First-principles data

r²SCAN run on CoPt5 (space group P-62m), Al at the Pt position (next to 2 Co and 10 Pt), 1 of 30 replaced finished: substitution energy E_sub = -2.83 eV
MACE-MPA-0+D3(BJ) (machine-learned potential) run on MgZn2SeTe2 (space group P3m1), As substituting for Te (next to 3 Mg and 1 Zn), 1 in 18 finished: substitution energy E_sub = 1.03 eV
r²SCAN run on Pt2B (space group P63/mmc), Au substituting for Pt, 1 in 16 finished: substitution energy E_sub = 0.65 eV
PET-OMat-S (machine-learned potential) run on TaMoSi (space group P-62m), Mn at the Mo position, 1 of 9 replaced finished: substitution energy E_sub = 0.01 eV
GGA-PBEsol run on Ta2Pd9Te (space group P4/mmm), V substituting for Ta, 1 in 4 finished: substitution energy E_sub = 0.79 eV
GGA-PBEsol run on SrZrGeO5 (space group C2/c), Ta at the Zr position, 1 of 4 replaced finished: substitution energy E_sub = 2.63 eV
BEEF-vdW run on CaY2ZrAs4 (space group P2/m), La at the Ca position, 1 of 4 replaced (remark: doubtful: it includes the strain energy of another functional's geometry) finished: substitution energy E_sub = -0.75 eV
r²SCAN run on Ti5In2Bi (space group I4/mmm), Cd at the In position, 1 of 8 replaced finished: substitution energy E_sub = 0.53 eV